Ga(OH)$_{2}$(H$_{2}$O)-OGa(OH)$_{2}$(H$_{2}$O) cluster model of Ga$_{2}$O$_{3}$ at the second transition state of Ga–O cleavage by F⁻(aq), 3 further explicit waters, etchant at 1 mol/L, a path on which the metal first binds the new group; at this point: Ga-O breaks by B3LYP-D4/C-PCM → Ga-O distance (bond to the leaving group) 2.734 Å, magnitude of the imaginary frequency 82 cm-1
second intermediate in the aqueous cleavage of the Ga-O bond of Ga(OH)2(H2O)-OSi(OH)3 (a cluster model of a silicate of Ga) by F⁻, 3 further explicit waters, etchant at 1 mol/L, a path on which the metal first binds the new group; at this point: with the bond whole and a new group other than water on the metal by B3LYP-D4/C-PCM → Ga-O distance (bond to the leaving group) 2.283 Å, Ga-F distance (new bond) 1.894 Å, angle between the new bond and the bond to the leaving group 180 degrees
first intermediate in the aqueous cleavage of the Ga-O bond of [Ga(OH)3-OSi(OH)3]⁻ (a cluster model of a silicate of Ga) by HF with H3O⁺, 3 further explicit waters, etchant at 1 mol/L, its parts already together, a path on which the metal first binds the new group; at this point: with the bond whole and a new group other than water on the metal by B3LYP-D4/C-PCM → Ga-O distance (bond to the leaving group) 1.844 Å, Ga-F distance (new bond) 1.830 Å, angle between the new bond and the bond to the leaving group 115 degrees
the transition state in the aqueous cleavage of the Ga-O bond of Ga(OH)2(H2O)-OSn(OH)3 (a cluster model of an oxide of In, Ga, Zn or Sn, such as IGZO or ITO) by OH⁻, 3 further explicit waters, etchant at 1 mol/L, hydrolysis; at this point: Ga-O breaks by B3LYP-D4/C-PCM → Ga-O distance (bond to the leaving group) 2.694 Å, magnitude of the imaginary frequency 45 cm-1
first transition state in the aqueous cleavage of the Ga-O bond of Ga(OH)2(H2O)-OZn(OH)(H2O)2 (a cluster model of an oxide of In, Ga, Zn or Sn, such as IGZO or ITO) by oxalic acid, 3 further explicit waters, etchant at 1 mol/L, a path on which the metal first binds the new group; at this point: Ga-O forms by B3LYP-D4/C-PCM (remark: the vibrations don't confirm a saddle) → Ga-O distance (bond to the leaving group) 1.877 Å, magnitude of the imaginary frequency 23 cm-1, Ga-O distance (forming bond) 3.053 Å, angle between the forming bond and the bond to the leaving group 78 degrees
aqueous Ga–O cleavage intermediate of Ga(OH)$_{2}$(H$_{2}$O)-OGa(OH)$_{2}$(H$_{2}$O) (cluster model for Ga$_{2}$O$_{3}$) with Cl⁻ as the attacking species, 3 further explicit waters, etchant at 1 mol/L, a path on which the metal first binds the new group; at this point: with the bond whole and a new group other than water on the metal by B3LYP-D4/C-PCM → Ga-O distance (bond to the leaving group) 1.897 Å, Ga-Cl distance (new bond) 2.218 Å, angle between the new bond and the bond to the leaving group 109 degrees
the first transition state in the aqueous cleavage of the Ga-O bond of [Ga(OH)3-OSi(OH)3]⁻ (a cluster model of a silicate of Ga) by HF, 3 further explicit waters, etchant at 1 mol/L, a path on which the metal first binds the new group; at this point: Ga-F forms by B3LYP-D4/C-PCM → Ga-O distance (bond to the leaving group) 1.841 Å, magnitude of the imaginary frequency 93 cm-1, Ga-F distance (forming bond) 2.735 Å, angle between the forming bond and the bond to the leaving group 86 degrees
gaseous GaOI⁻, doublet, anion of: iodooxogallium by ωB97X-D3(BJ) → Ga-O distance 1.709 Å, Ga-I distance 2.687 Å, I-Ga-O angle 126 degrees
second transition state in the aqueous cleavage of the Ga-O bond of [Ga(OH)3-OSi(OH)3]⁻ (a cluster model of a silicate of Ga) by HF, 3 further explicit waters, etchant at 1 mol/L, a path on which the metal first binds the new group; at this point: 2 H transfers by B3LYP-D4/C-PCM → Ga-O distance (bond to the leaving group) 2.029 Å, magnitude of the imaginary frequency 132 cm-1
gaseous Ga(OEt) by PBE0-D3(BJ) → Ga-O distance (centre to ligand) 1.790 Å, intrinsic atomic orbital charge on the central Ga 0.42 e, Bader charge on the central Ga 0.68 e
second intermediate in the aqueous cleavage of the Ga-O bond of Ga(OH)2(H2O)-OIn(OH)2(H2O) (a cluster model of an oxide of In, Ga, Zn or Sn, such as IGZO or ITO) by oxalic acid, 3 further explicit waters, etchant at 1 mol/L, a path on which the metal first binds the new group; at this point: with the bond whole and a new group other than water on the metal by B3LYP-D4/C-PCM → Ga-O distance (bond to the leaving group) 2.177 Å
second transition state in the aqueous cleavage of the Ga-O bond of Ga(OH)2(H2O)-OSi(OH)3 (a cluster model of a silicate of Ga) by HCl, 3 further explicit waters, etchant at 1 mol/L, its parts already together, a path on which the metal first binds the new group; at this point: H transfer by B3LYP-D4/C-PCM → Ga-O distance (bond to the leaving group) 1.914 Å, magnitude of the imaginary frequency 542 cm-1